Crystal, Symmetry, System, Theory, Remark, Substitution energy [eV]
Ba2Ag3In4Ga, C222, "substitutional Mg on the In site (site 3 of 3), 1 in 12", HSE06, -, 0.45
CaIrO3-type MgSiO3, -, "substitutional Pb on the Si site, 1 in 6", PBEsol, doubtful, 7.52
2H-MoSe2, P63/mmc, "substitutional Zr on the Mo site, 1 in 8", PBEsol, doubtful: it includes the strain energy of another functional's geometry, -0.77
Ag2GeSTe2, Cm, "substitutional Zn on the Ag site, 1 in 12", optPBE-vdW, doubtful: it includes the strain energy of another functional's geometry, -0.85